Q: What does DD-PBE0 on HSE06 geometries give for a boron atom occupying a silicon lattice site adjacent to a boron atom occupying a silicon lattice site in beta-Si3N4 (charge -1, spin 1/2, about Cs symmetry, nucleus: N with 1 B at 1.59 Å and 2 Si at 1.73 Å, 2.65 Å from the atom with the most spin, mean of 2 alike)?
A: The isotropic ¹⁴N hfcc is 3.29 MHz, the ¹⁴N dipolar HFCC A_dip (A∥ = A_iso + 2A_dip) is 1.14 MHz, the ¹⁴N nuclear quadrupole coupling constant is -2.66 MHz and the Voronoi atomic spin population ρ is 0.017 electrons.